Computed values

SrTiPd₆ (P4/mmm), neutral palladium-site vacancy (next to 8 Pd and 4 Sr), 32-atom cell | DFT (PBEsol) | near-Fermi-level density of states (DOS, window half-width ≈ 0.4 eV) 0.627 states/eV per atom
Cu₂PSe₄ (I-42m) | BEEF-vdW | near-Fermi-level density of states (DOS, window half-width ≈ 0.4 eV) 0.659 states/eV per atom